Simulation summary

Compound; Symmetry; System; Functional; ħω_min of the three N normal modes (frozen host) [meV]; Energy quantum of the second-highest of the three localised nitrogen vibrations with the host held fixed [meV]; Highest N vibrational frequency ħω in the rigid-lattice approximation [meV]
V2AlC; P63/mmc, #194; N at a vacancy trap on the V sublattice, N coordination: 3 Al + 2 V; r²SCAN; 60; 75; 79